Calculated properties

barium hexathiodiphosphate(IV) (space group P21/c), 300 K by r²SCAN+rVV10 => κ_L 1.4 W/(m·K), lattice contribution to thermal conductivity in the isotopically pure limit 1.4 W/(m·K), lattice thermal conductivity including grain-boundary scattering (100 nm grains) 0.96 W/(m·K), thermal diffusivity due to phonons 1.0 mm²/s, C_V per unit volume 1.41 MJ/(m³ K), anharmonic linewidth/frequency (heat-capacity-weighted, %) 2.3
NaMnSi2O6 (space group C2/c), at 300 K by r²SCAN+U => κ_L 8.0 W/(m·K), lattice contribution to thermal conductivity in the isotopically pure limit 8.0 W/(m·K), lattice thermal conductivity including grain-boundary scattering (100 nm grains) 5.5 W/(m·K), thermal diffusivity due to phonons 3.1 mm²/s, C_V per unit volume 2.61 MJ/(m³ K), anharmonic linewidth/frequency (heat-capacity-weighted, %) 1.5
chromium vanadium molybdenum oxide Cr2VMoO6 (space group R3), 300 K by r²SCAN+U => lattice thermal conductivity along the a axis 17 W/(m·K), κ_L,b 17 W/(m·K), κ_L along c 18 W/(m·K)
SrGeS2 (space group Pmc21), 600 K by DFT-r2SCAN => lattice thermal conductivity along the a axis 1.5 W/(m·K), κ_L,b 1.1 W/(m·K), κ_L along c 1.0 W/(m·K)
In3GaN4 (space group Cm), at 300 K by DFT-r2SCAN => lattice thermal conductivity along the a axis 54 W/(m·K), κ_L,b 63 W/(m·K), κ_L along c 56 W/(m·K)
Ca2SnSe3 (space group P-3m1), at 300 K by r²SCAN+rVV10 => lattice thermal conductivity along the a axis 1.9 W/(m·K), κ_L,b 1.9 W/(m·K), κ_L along c 1.8 W/(m·K)
CoMoTeO6 (space group P21212), 300 K by r²SCAN+U+rVV10 => κ_L,b 3.5 W/(m·K)
niobium vanadium oxide NbV2O6 (space group P1), 300 K by r²SCAN+U => κ_L 8.9 W/(m·K), lattice contribution to thermal conductivity in the isotopically pure limit 8.9 W/(m·K), lattice thermal conductivity including grain-boundary scattering (100 nm grains) 5.8 W/(m·K), thermal diffusivity due to phonons 3.3 mm²/s, C_V per unit volume 2.66 MJ/(m³ K), anharmonic linewidth/frequency (heat-capacity-weighted, %) 1.7
Ba2TiOF6 (space group Cc), 300 K by DFT-r2SCAN => lattice thermal conductivity along the a axis 1.5 W/(m·K), κ_L,b 1.2 W/(m·K), κ_L along c 2.0 W/(m·K)
AgInGeS4 (space group I-4), 300 K by r²SCAN+rVV10 => lattice thermal conductivity along the a axis 1.8 W/(m·K), κ_L,b 1.8 W/(m·K), κ_L along c 2.0 W/(m·K)
RhPTe (space group P213), 300 K by DFT-r2SCAN => κ_L 23 W/(m·K), lattice contribution to thermal conductivity in the isotopically pure limit 24 W/(m·K), lattice thermal conductivity including grain-boundary scattering (100 nm grains) 9.7 W/(m·K), thermal diffusivity due to phonons 12 mm²/s, C_V per unit volume 2.01 MJ/(m³ K), anharmonic linewidth/frequency (heat-capacity-weighted, %) 0.29
zinc beryllium oxide ZnBe3O4 (space group I-42m), 600 K by DFT-r2SCAN => κ_L 16 W/(m·K), lattice contribution to thermal conductivity in the isotopically pure limit 17 W/(m·K), lattice thermal conductivity including grain-boundary scattering (100 nm grains) 11 W/(m·K), thermal diffusivity due to phonons 3.6 mm²/s, C_V per unit volume 4.51 MJ/(m³ K), anharmonic linewidth/frequency (heat-capacity-weighted, %) 1.5
Lu4Hf3O12 (space group P-1), at 300 K by DFT-r2SCAN => κ_L 5.8 W/(m·K), lattice contribution to thermal conductivity in the isotopically pure limit 5.8 W/(m·K), lattice thermal conductivity including grain-boundary scattering (100 nm grains) 3.6 W/(m·K), thermal diffusivity due to phonons 2.2 mm²/s, C_V per unit volume 2.58 MJ/(m³ K), anharmonic linewidth/frequency (heat-capacity-weighted, %) 2.1
P2TeSe6 (space group R3), 300 K by r²SCAN+rVV10 => lattice thermal conductivity along the a axis 1.3 W/(m·K), κ_L,b 1.3 W/(m·K), κ_L along c 0.54 W/(m·K)
magnesium niobium oxide MgNb4O10 (space group P1), 300 K by DFT-r2SCAN => κ_L 6.0 W/(m·K), lattice contribution to thermal conductivity in the isotopically pure limit 6.0 W/(m·K), lattice thermal conductivity including grain-boundary scattering (100 nm grains) 3.9 W/(m·K), thermal diffusivity due to phonons 2.3 mm²/s, C_V per unit volume 2.63 MJ/(m³ K), anharmonic linewidth/frequency (heat-capacity-weighted, %) 1.7
Cr2TiO5 (space group Cmcm), at 300 K by r²SCAN+U => κ_L 30 W/(m·K), lattice contribution to thermal conductivity in the isotopically pure limit 31 W/(m·K), lattice thermal conductivity including grain-boundary scattering (100 nm grains) 14 W/(m·K), thermal diffusivity due to phonons 11 mm²/s, C_V per unit volume 2.69 MJ/(m³ K), anharmonic linewidth/frequency (heat-capacity-weighted, %) 0.92
kagome iron monostannide (space group P6/mmm), 600 K by DFT-r2SCAN (remark: metallic, and in good metals electrons carry most of the heat; by PBEsol, their part is 24 W/(m K) at 300 K; the lattice part leaves out scattering by electrons, so may be too high) => lattice thermal conductivity along the a axis 2.9 W/(m·K), κ_L,b 2.9 W/(m·K), κ_L along c 2.8 W/(m·K)
tetragonal spinel cadmium manganite, 300 K by r²SCAN+U => lattice thermal conductivity along the a axis 10 W/(m·K), κ_L,b 10 W/(m·K), κ_L along c 5.3 W/(m·K)
cesium silver titanium sulfide Cs2Ag2TiS4 (space group P42/mcm), 300 K by r²SCAN+rVV10 => κ_L 0.96 W/(m·K), lattice contribution to thermal conductivity in the isotopically pure limit 0.96 W/(m·K), lattice thermal conductivity including grain-boundary scattering (100 nm grains) 0.75 W/(m·K), thermal diffusivity due to phonons 0.68 mm²/s, C_V per unit volume 1.41 MJ/(m³ K), anharmonic linewidth/frequency (heat-capacity-weighted, %) 3.9
NaBeSb (space group P63/mmc), at 300 K by DFT-r2SCAN => κ_L 6.8 W/(m·K), lattice contribution to thermal conductivity in the isotopically pure limit 6.9 W/(m·K), lattice thermal conductivity including grain-boundary scattering (100 nm grains) 4.7 W/(m·K), thermal diffusivity due to phonons 4.3 mm²/s, C_V per unit volume 1.58 MJ/(m³ K), anharmonic linewidth/frequency (heat-capacity-weighted, %) 2.2
KYSiS4 (space group P21), 600 K by DFT-r2SCAN => κ_L 0.67 W/(m·K), lattice contribution to thermal conductivity in the isotopically pure limit 0.67 W/(m·K), lattice thermal conductivity including grain-boundary scattering (100 nm grains) 0.61 W/(m·K), thermal diffusivity due to phonons 0.42 mm²/s, C_V per unit volume 1.61 MJ/(m³ K), anharmonic linewidth/frequency (heat-capacity-weighted, %) 6.6
lutetium tungsten oxide Lu6WO12 (space group R-3), 300 K by DFT-r2SCAN => lattice thermal conductivity along the a axis 3.6 W/(m·K), κ_L,b 3.6 W/(m·K), κ_L along c 4.8 W/(m·K)
Sr2GaTaO6 (space group C2/m), at 600 K by DFT-r2SCAN => κ_L 2.6 W/(m·K), lattice contribution to thermal conductivity in the isotopically pure limit 2.6 W/(m·K), lattice thermal conductivity including grain-boundary scattering (100 nm grains) 2.5 W/(m·K), thermal diffusivity due to phonons 0.82 mm²/s, C_V per unit volume 3.17 MJ/(m³ K), anharmonic linewidth/frequency (heat-capacity-weighted, %) 7.0
Ag2Ga2TeS3 (space group C2), 300 K by DFT-r2SCAN => κ_L 0.64 W/(m·K), lattice contribution to thermal conductivity in the isotopically pure limit 0.64 W/(m·K), lattice thermal conductivity including grain-boundary scattering (100 nm grains) 0.55 W/(m·K), thermal diffusivity due to phonons 0.39 mm²/s, C_V per unit volume 1.63 MJ/(m³ K), anharmonic linewidth/frequency (heat-capacity-weighted, %) 4.4
vanadium selenide V3Se4 (space group C2/m), 300 K by DFT-r2SCAN => κ_L 7.5 W/(m·K), lattice contribution to thermal conductivity in the isotopically pure limit 7.7 W/(m·K), lattice thermal conductivity including grain-boundary scattering (100 nm grains) 5.0 W/(m·K), thermal diffusivity due to phonons 3.7 mm²/s, C_V per unit volume 2.00 MJ/(m³ K), anharmonic linewidth/frequency (heat-capacity-weighted, %) 0.83
Na2HgO2 (space group I4/mmm), at 300 K by DFT-r2SCAN => κ_L 6.2 W/(m·K), lattice contribution to thermal conductivity in the isotopically pure limit 6.2 W/(m·K), lattice thermal conductivity including grain-boundary scattering (100 nm grains) 4.4 W/(m·K), thermal diffusivity due to phonons 2.6 mm²/s, C_V per unit volume 2.36 MJ/(m³ K), anharmonic linewidth/frequency (heat-capacity-weighted, %) 3.0
caesium trivanadate (space group P21/m), 300 K by DFT-r2SCAN => lattice thermal conductivity along the a axis 2.1 W/(m·K), κ_L,b 1.9 W/(m·K), κ_L along c 0.89 W/(m·K)
strontium magnesium chromium nitride SrMg2CrN4 (space group Pmn21), 600 K by DFT-r2SCAN => κ_L 3.5 W/(m·K), lattice contribution to thermal conductivity in the isotopically pure limit 3.5 W/(m·K), lattice thermal conductivity including grain-boundary scattering (100 nm grains) 2.7 W/(m·K), thermal diffusivity due to phonons 1.3 mm²/s, C_V per unit volume 2.76 MJ/(m³ K), anharmonic linewidth/frequency (heat-capacity-weighted, %) 3.4
alpha-thorium(IV) chloride, 300 K by r²SCAN+rVV10 => lattice thermal conductivity along the a axis 1.5 W/(m·K), κ_L,b 1.5 W/(m·K), κ_L along c 2.8 W/(m·K)
Ni2CrTi3(PO4)6 (space group R3), 300 K by r²SCAN+U => κ_L 3.3 W/(m·K), lattice contribution to thermal conductivity in the isotopically pure limit 3.3 W/(m·K), lattice thermal conductivity including grain-boundary scattering (100 nm grains) 2.5 W/(m·K), thermal diffusivity due to phonons 1.5 mm²/s, C_V per unit volume 2.25 MJ/(m³ K), anharmonic linewidth/frequency (heat-capacity-weighted, %) 2.1
SrMg2Al2N4 (space group Cm), at 300 K by DFT-r2SCAN => lattice thermal conductivity along the a axis 11 W/(m·K), κ_L,b 18 W/(m·K), κ_L along c 11 W/(m·K)
La3SbO4Cl4 (space group Pmm2), 300 K by DFT-r2SCAN => κ_L 2.1 W/(m·K), lattice contribution to thermal conductivity in the isotopically pure limit 2.1 W/(m·K), lattice thermal conductivity including grain-boundary scattering (100 nm grains) 1.8 W/(m·K), thermal diffusivity due to phonons 1.1 mm²/s, C_V per unit volume 1.90 MJ/(m³ K), anharmonic linewidth/frequency (heat-capacity-weighted, %) 3.9